First-principles data

Formula & Symmetry & Functional & Result \\
\hline
AlPTe₄ & P-42c & r²SCAN+rVV10 & electron density-of-states effective mass 0.49 m_0; effective density of states for electrons at T = 300 K 8.6e+18 cm⁻³; energy separation between the two lowest conduction bands 1.12 eV; m_h* 0.77 m_0; density of states effective mass of holes 1.1 m_0; VB effective density of states at 300 K 2.8e+19 cm⁻³ \\
ZnMnGe₂O₆ & C2/c & r²SCAN+U & electron density-of-states effective mass 0.35 m_0; effective density of states for electrons at T = 300 K 5.2e+18 cm⁻³; energy offset of the next same-spin conduction band 1.79 eV; m_h* 11 m_0; density of states effective mass of holes 10 m_0; VB effective density of states at 300 K 8e+20 cm⁻³ \\
K2TlUSe4 & P2/m & r²SCAN+rVV10 & electron density-of-states effective mass 13 m_0; effective density of states for electrons at T = 300 K 1.2e+21 cm⁻³; energy offset of the next same-spin conduction band 0.00 eV; m_h* 1.2 m_0; density of states effective mass of holes 1.5 m_0; VB effective density of states at 300 K 4.7e+19 cm⁻³ \\
Cs₄V₂O₇ & C2/m & r2SCAN & electron density-of-states effective mass 7.8 m_0; effective density of states for electrons at T = 300 K 5.5e+20 cm⁻³; energy separation between the two lowest conduction bands 0.01 eV; m_h* 12 m_0; density of states effective mass of holes 8.8 m_0; VB effective density of states at 300 K 6.5e+20 cm⁻³ \\
ordered NaBr₀.₅Cl₀.₅O₃ & P2₁ & r2SCAN & electron density-of-states effective mass 9.4 m_0; effective density of states for electrons at T = 300 K 7.3e+20 cm⁻³; energy separation between the two lowest conduction bands 0.00 eV; m_h* 9.7 m_0; density of states effective mass of holes 17 m_0; VB effective density of states at 300 K 1.8e+21 cm⁻³ \\
TlNd(SeO₄)₂ & C2/m & r2SCAN & electron density-of-states effective mass 0.89 m_0; effective density of states for electrons at T = 300 K 2.1e+19 cm⁻³; energy separation between the two lowest conduction bands 0.95 eV; m_h* 2.7 m_0; density of states effective mass of holes 4.0 m_0; VB effective density of states at 300 K 2e+20 cm⁻³ \\
Ag₃Br₅ & P-1 & r²SCAN+rVV10 & electron density-of-states effective mass 1.3 m_0; effective density of states for electrons at T = 300 K 3.8e+19 cm⁻³; energy separation between the two lowest conduction bands 2.58 eV; m_h* 1.3 m_0; density of states effective mass of holes 1.6 m_0; VB effective density of states at 300 K 5.2e+19 cm⁻³ \\
cubic KNbO₃ & - & r2SCAN & electron density-of-states effective mass 2.0 m_0; effective density of states for electrons at T = 300 K 7e+19 cm⁻³; energy separation between the two lowest conduction bands 0.00 eV; m_h* 2.0 m_0; density of states effective mass of holes 7.6 m_0; VB effective density of states at 300 K 5.2e+20 cm⁻³ \\